DFT results

| Compound | Case | Method | Remark | Result |
|---|---|---|---|---|
| gaseous c-C4H7F | name: fluorocyclobutane | binary-encounter-Bethe (BEB) theory on Hartree-Fock orbitals with an ωB97M-V threshold | not checked against measurements | 100 eV total electron ionisation (EI) cross-section 10.3 Å²; 200 eV total electron ionisation (EI) cross-section 8.53 Å²; 500 eV total electron ionisation (EI) cross-section 5.16 Å²; 1000 eV total electron ionisation (EI) cross-section 3.16 Å² |
| HCl* + * → Cl* + H* on Al/Co-terminated CoAl(110), with * a surface site | - | optB88-vdW//rev-vdW-DF2 | not checked against measurements | reaction energy with each species adsorbed separately -1.94 eV |
| low-density amorphous structure of InGaZnO4 at 5.24 grams per cubic centimetre | O atom (bonded to 3 In; 3.07 Å from the defect) at an O vacancy holding two H (charge 0; as two H on metals; the missing O was bonded to 2 Ga and 1 Zn; nearest metals Ga at 1.7 Å, Ga at 1.9 Å, Zn at 3.4 Å, In at 3.9 Å and Ga at 4.1 Å) | DFT-r2SCAN | such values missed their lab check; a learned potential made the glass | electric quadrupole coupling constant C_Q of the O-17 nucleus 4.35 MHz; quadrupole asymmetry parameter η 0.25 |
| amorphous Si3N4 with 4.3 NH2 and 4.3 NH per nm² | MoCl5 adsorbed on a full inhibitor layer of acetylacetone (enol) (bound by Hacac + NH2* → C5H7O2* + NH3; 3.4 per nm²), less one molecule per cell,, 1.16 nm² cell, gas at 10 Pa | transition-state theory on r2SCAN+rVV10 | not checked against measurements; one patch of a glass that a learned potential made; the slab has a lower form; with estimated vibrations | log10(θ) at adsorption-desorption equilibrium for the intact molecule, 400 °C, reactions ignored -4.0 |
| Cl-covered Si0.5Ge0.5(100)-(2×1) in which both atoms of every dimer carry one Cl each | reaction Cl* + Si2H6 → H* + SiH2(SiH3)Cl, 1.22 nm² surface unit cell | HSE06-D3(BJ)//r2SCAN+rVV10 | r2SCAN+rVV10 missed its lab check on barriers; a lower path may exist; a lower, reacted state exists; one random arrangement of the alloy | activation barrier from the adsorbed state 1.38 eV |
| pair of neutral Li and Tc atoms in vacuum | lowest electronic state found, classical scattering, repulsive part of the potential, vs. center-of-mass energy | scalar-relativistic CCSD(T) | not checked against measurements | elastic momentum-transfer cross section Qm at 100 eV 1.92 Å²; elastic momentum-transfer cross section Qm at 300 eV 1.01 Å²; elastic momentum-transfer cross section Qm at 1000 eV 0.443 Å²; elastic momentum-transfer cross section Qm at 3000 eV 0.170 Å² |
| otherwise bare Si(001)-(2×1) | reaction F* + H* → HF(g) (recombinative desorption) at neighbouring atoms of two dimers in one row (Si-F and Si-H), surface cell area 2.36 nm² | transition-state theory on r2SCAN+rVV10 | this method missed its lab check on barriers; the products lie above the transition state | log10 of the rate constant in s⁻¹ at 400 °C -8.1; log10 of the rate constant in s⁻¹ at 600 °C -3.2; log10 of the rate constant in s⁻¹ at 800 °C -0.2; log10 of the rate constant in s⁻¹ at 1000 °C 1.9 |
| CH3CH(CH3)OH on the Si-terminated (021) facet of TiSi2 in the C49 structure (axis convention a < c < b) | - | r2SCAN+rVV10//rev-vdW-DF2 | the same calculation in rev-vdW-DF2 missed its lab check | adsorption energy E_ads (negative = bound) -0.72 eV; formation energy (gas-phase references: CH4, H2O, H2) 1.66 eV |
| Si27C18O45H54 supercell representing low-k OSG (SiCOH) with 2 terminal methyls per 3 Si | reaction Si-CH3 + H2 → Si-H + CH4 of one molecule with one Si-CH3 bond, single site chosen for a low-energy transition state: bond length 1.83 Å, Si under attack with 3 O and 1 C neighbors, departing C with 3 H and 1 Si neighbors and angles to the bond of 110°, 111° and 113° | r2SCAN on r2SCAN+rVV10 geometries | the same calculation in r2SCAN+rVV10 missed its lab check on reaction energies; the glass is a bond-switching model | reaction energy ΔE (from the isolated molecule and bare glass, byproduct released as gas, negative if favorable) -0.21 eV |
| the gas-phase dissociative ionization e⁻ + LaMe3 → LaMe2⁺ + CH3 + 2 e⁻ | - | PBE0-D3(BJ)//ωB97X-D3(BJ) | not checked against measurements | thermodynamic threshold energy at 0 K 7.85 eV |
| densified amorphous SiO2 | one Ne atom, at one cell's bottleneck, in a ring of 7 Si and 7 O atoms, centred 2.06 Å from the nearest atom of the undisturbed glass, closest contact Ne to O 2.30 Å | transition-state theory on r2SCAN+rVV10 | not checked against measurements; the glass is a bond-switching model; uncertain by an order of magnitude or more; a real film may be far more permeable | log_10 of the 25 °C dilute-gas permeability through that cell, expressed in mol s⁻¹ m⁻¹ Pa⁻¹ -28.6; log_10 of the 200 °C dilute-gas permeability through that cell, expressed in mol s⁻¹ m⁻¹ Pa⁻¹ -23.2; log_10 of the 400 °C dilute-gas permeability through that cell, expressed in mol s⁻¹ m⁻¹ Pa⁻¹ -20.5; log_10 of the 900 °C dilute-gas permeability through that cell, expressed in mol s⁻¹ m⁻¹ Pa⁻¹ -17.7 |
| SiO2 on Si(110) (model 2) | Si dangling bond (backed by three Si, a centre of the Pb family) near the interface, 2.2 Å into the Si from interface 2, Fermi level at the VBM of Si, against H2 molecules | DFT-HSE06 | one site in one model; not checked against measurements | defect formation energy with the hydrogen-passivated site as the starting structure, charge +1 0.94 eV; defect formation energy with the hydrogen-passivated site as the starting structure, charge 0 1.16 eV; defect formation energy with the hydrogen-passivated site as the starting structure, charge -1 1.99 eV |